{"formula": "PbFe₂SnO₆", "sg": "P4/mmm, #123", "xc": "PBEsol+U", "density of electronic states g(E) within roughly 0.2 eV on either side of the Fermi level [states/eV per atom]": 0.340, "largest single-site spin moment (m_max) [μ_B]": 4.083}
{"formula": "MnNi₂", "sg": "I4/mmm, #139", "xc": "LAK", "remark": "not the ground state; doubtful", "largest single-site spin moment (m_max) [μ_B]": 3.454}